DFT results

alpha-Al2O3 [R-3c], Ni on Al's site, charge 0, spin 1/2, about C1 symmetry, nucleus: Ni with 6 O at 1.87 to 2.01 Å, part of the defect and with the most spin by DD-PBE0 on HSE06 geometries (remark: transition-metal guests' couplings missed their lab check; the orbital term is left out, and may be large) => axial ⁶¹Ni hyperfine coupling b (A∥ = a + 2b) 76.6 MHz
A-lanthana, nickel substitutional on lanthanum, charge 0, spin 3/2, about C3v symmetry, nucleus: Ni with 4 O at 1.86 to 1.94 Å, part of the defect and with the most spin by DD-PBE0 on HSE06 geometries (remark: transition-metal guests' couplings missed their lab check; the orbital term is left out, and may be large) => axial ⁶¹Ni hyperfine coupling b (A∥ = a + 2b) 20.8 MHz